r2SCAN, with HSE06's ε∞ predicts that W2O7 (I-4) has a highest zone-centre vibrational frequency including the LO shift of 1611 1/cm.
r2SCAN, with HSE06's ε∞ predicts that FeSi22O48P (P1) has a highest zone-centre vibrational frequency including the LO shift of 1259 1/cm.